Calculated properties

- ZnInGaO4 (zinc indium gallium oxide) (space group R3m, #160), substitutional scandium impurity at the gallium site (ScGa), ordered structure, neutral charge state, defect concentration 1×10²⁰ cm⁻³: r2SCAN + T-matrix and Boltzmann transport (remark: this method missed its lab check; the real, disordered material conducts heat much less well) mean phonon-defect scattering rate τ⁻¹ at a frequency of 0.5 THz 0.0020 ns⁻¹, mean phonon-defect scattering rate τ⁻¹ at a frequency of 1 THz 0.031 ns⁻¹, mean phonon-defect scattering rate τ⁻¹ at a frequency of 1.5 THz 0.16 ns⁻¹, mean phonon-defect scattering rate τ⁻¹ at a frequency of 2 THz 0.59 ns⁻¹, mean phonon-defect scattering rate τ⁻¹ at a frequency of 3 THz 10 ns⁻¹, mean phonon-defect scattering rate τ⁻¹ at a frequency of 4 THz 5.4 ns⁻¹
- C solute at the 52.2° asymmetric (3 -4 0)/(2 -11 10) boundary, Σ75, in FCC Rh, lowest-energy configuration from the search, coverage 1.85 nm⁻²: PBEsol + Landauer transport (remark: the same calculation in r2SCAN missed its lab check on pure metals' clean boundaries) solute-induced increase in specific grain boundary resistance 0.031 fΩ m², area-normalized resistance 0.454 fΩ m², mean electron reflection probability for incidence from the (3 -4 0) grain 51.5 %, mean electron reflection probability for incidence from the (2 -11 10) grain 51.0 %, area-normalized Landauer conductance 1.128 ×10¹⁵ S/m²